amorphous oxide with a metal composition of In:Ga:Zn = 5:1:3, In atom (bonded to 5 O; 3.71 Å from the defect) at an O vacancy holding one H (charge -1; as H on metal; the missing O was bonded to 2 In and 2 Zn; nearest metals In at 1.6 Å, In at 2.0 Å, Zn at 2.1 Å, Zn at 3.2 Å and Zn at 3.5 Å)
functional: LAK on r2SCAN geometries
remark: such values missed their lab check, which had only other elements; a learned potential made the glass; metals trap two of the electrons, and in HSE06 such forms are almost never as stable as charge +1; the sign means little, as η is near 1
¹¹⁵In C_Q: 85 MHz

amorphous In-Zn-O with In:Zn = 1:1, In atom (bonded to 6 O; 3.16 Å from the defect) at interstitial H (charge -1; as H on metal; nearest metals Zn at 1.6 Å, Zn at 1.6 Å, In at 2.9 Å, In at 2.9 Å and In at 3.2 Å)
functional: LAK on r2SCAN geometries
remark: such values missed their lab check, which had only other elements; a learned potential made the glass; usually not the lowest form at this charge; includes a lasting rearrangement of the glass
¹¹⁵In C_Q: -153 MHz